Calculated properties

According to BEEF-vdW, the (100) surface of Ag2InGaTe4 (I-42m) (15.7 Å film) (remark: doubtful: it includes the strain energy of another functional's geometry) has a surface energy of 0.38 J/m2. According to DFT (PBEsol), a (100)-oriented surface of Rb2NaZrOF5 (I4mm, #107) (6.1 Å slab) has a surface energy of 0.32 J/m2.